Computed values

[r2SCAN+D3(BJ)] LiYI2Br2 [P2/m, monoclinic]: formation energy referenced to the P2/m phases of LiYI4 and LiYBr4 = 2.933 meV atom⁻¹